{"formula": "ZnTa2O6", "sg": "P42/mnm", "case": "Ru substituting for Ta, 1 in 8", "xc": "OFR2", "total spin magnetic moment of the cell [Bohr magnetons]": 3.002, "largest local spin magnetic moment μ_spin [Bohr magnetons]": 1.889}
{"formula": "Au2NpGe2", "sg": "Fmmm", "xc": "PBEsol", "remark": "not the ground state", "a [Å]": 5.968, "lattice constant b [Å]": 5.979, "c-axis lattice parameter [Å]": 10.75, "ρ [g/cm³]": 13.44, "⟨d_NN⟩ [Å]": 2.633, "average nearest-neighbor distance around Np (CN = 16) [Å]": 3.318}
{"formula": "Rb3AuI2", "sg": "I4/mmm", "xc": "SCAN0", "theoretical widest band gap in the vicinity of the Fermi level [eV]": 4.644, "theoretical ε(lowest unoccupied) − ε(highest occupied) [eV]": 4.644}
{"formula": "CaSn2O3", "sg": "Pnma", "case": "N substituting for O (site 2 of 2), 8.33% N", "xc": "r²SCAN+D3(BJ)", "theoretical widest band gap in the vicinity of the Fermi level [eV]": 1.150, "theoretical ε(lowest unoccupied) − ε(highest occupied) [eV]": 0.394}